DFT results

r²SCAN predicts that NaZnP (space group P63/mmc) has a formation energy of -0.56 eV per atom.

r²SCAN gives hydrogen in an interstitial position (H_i) in Y2PtGe (space group Amm2) a binding energy of one added H atom of 0.49 eV, a volume that one added H atom takes up of 4.0 Å³ and a change of the cell's net moment with one H atom added of 0.00 μB.

GGA-PBEsol gives Rb2SrB3CN2 (space group C2) a density of 2.37 g/cm³, an energy above competing phases of 74 meV/atom and a states at Fermi level of 0.25 per eV per atom.

r²SCAN predicts that NaCd2AlO4 (space group Pmn21) has a volume of 14.2 Å³ per atom.

optB86b-vdW predicts that La4Ir2Se (space group R-3m) has a density of 8.16 g/cm³, an energy above competing phases of 38 meV/atom and a states at Fermi level of 0.28 per eV per atom.

r²SCAN predicts that NiPd15BeBi7 (space group P1) has a density of 12.14 g/cm³, a cohesive energy of 3.79 eV/atom and a states at Fermi level of 0.40 per eV per atom.

the study of adsorption in the RPA (on RPBE's orbitals and structures) predicts that ZrPd2Pt(001) surface (space group Cmcm) (sites: 2) has an energy of CO on one atom less that at its best other site, in the RPA of -0.16 eV.

r²SCAN gives tetragonal WSi2(001) surface (space group I4/mmm) a surface energy of 2.68 J/m².